First-principles data

When the (10-11) N2Nb3 surface (space group No. 167) is calculated with r²SCAN, the work function is 3.28 eV.

When the (331) Heusler InMgNi2 surface (space group No. 225) (spin-unpolarized) is calculated with r²SCAN, the work function is 4.10 eV.

We ran r²SCAN on the (001) BaInPd2 surface (space group No. 59) and found that its work function is 2.06 eV.

When the (01-15) surface of Sc5MgCo4 (space group R-3m) is calculated with r²SCAN, the work function is 3.01 eV.

When the (103) MgNi2Si2 surface (space group No. 139) (spin-unpolarized) is calculated with r²SCAN, the work function is 4.45 eV.

When the (0001) surface of NiTa3S6 (space group P6322) is calculated with r²SCAN, the work function is 4.82 eV.

We ran r²SCAN on the (10-12) N4O2Ti9 surface (space group No. 165) and found that its work function is 3.07 eV.

When the (110) HgTi surface (space group No. 123) is calculated with r²SCAN, the work function is 4.06 eV.

When the (111) Cu2SnZr surface (space group No. 225) is calculated with r²SCAN, the work function is 4.81 eV.

When the (310) B2 AlRu surface (space group No. 221) is calculated with r²SCAN, the work function is 4.18 eV.

We ran r²SCAN on the (001) AgCo2Tm5 surface (space group No. 140) and found that its work function is 3.13 eV.

We ran r²SCAN on the (103) HfVW surface (space group No. 74) and found that its work function is 3.85 eV.

We ran r²SCAN on the (101) Pd2Sb2Sr surface (space group No. 129) and found that its work function is 3.27 eV.

We ran r²SCAN on the (01-12) CuGa2Sc3 surface (space group No. 164) and found that its work function is 3.40 eV.

When the (112) surface of GdNi2B2 (space group I4/mmm) is calculated with r²SCAN, the work function is 3.83 eV.

We ran r²SCAN+rVV10 on the (21-30) NiAs-type AsCo surface and found that its work function is 4.98 eV.

When the (021) Fe4GaMn surface (space group No. 2) is calculated with r²SCAN, the work function is 4.58 eV.

When the (401) surface of Ti6In2O (space group C2/m) is calculated with r²SCAN, the work function is 4.01 eV.

We ran r²SCAN on the (310) MoO12W4 surface (space group No. 139) and found that its work function is 4.84 eV.

When the (110) NbTi2Tl surface (space group No. 123) is calculated with r²SCAN, the work function is 4.40 eV.

We ran r²SCAN on the (11-20) Co3Ge2Mn surface (space group No. 164) and found that its work function is 4.58 eV.

We ran r²SCAN+rVV10 on the (101) AsSZr surface (space group No. 129) and found that its work function is 4.70 eV.

When the (010) Ga2Mo surface (space group No. 63) is calculated with r²SCAN+rVV10, the work function is 4.36 eV.

We ran r²SCAN on the (11-26) Co6Ga3GeMn6 surface (space group No. 166) and found that its work function is 4.24 eV.

When the (21-30) Co3Mn2Si surface (space group No. 194) is calculated with r²SCAN, the work function is 3.97 eV.

When the (110) surface of GdGaSn2 (space group P4/mmm) is calculated with r²SCAN, the work function is 4.04 eV.

When the (11-22) MgN3Ta2 surface (space group No. 193) is calculated with r²SCAN, the work function is 3.87 eV.

We ran r²SCAN on the (311) CdIn2Nd surface (space group No. 123) and found that its work function is 3.54 eV.

We ran r²SCAN on the (100) FeGaMn surface (space group No. 62) and found that its work function is 4.10 eV.

When the (102) La3SiTe2 surface (space group No. 70) is calculated with r²SCAN+rVV10, the work function is 3.05 eV.

When the (101) Al5Ni2Zr surface (space group No. 139) (spin-unpolarized) is calculated with r²SCAN, the work function is 4.51 eV.

We ran r²SCAN+rVV10 on the (103) surface of Ac3SiTe2 (space group Fddd) and found that its work function is 2.81 eV.